First-principles data

- RbLiMgPo2 (space group I-4m2): r2SCAN+rVV10 average QTAIM atomic volume of Rb 31.2 Å³, average QTAIM atomic volume of Li 4.0 Å³, average QTAIM atomic volume of Mg 7.9 Å³, average QTAIM atomic volume of Po 62.4 Å³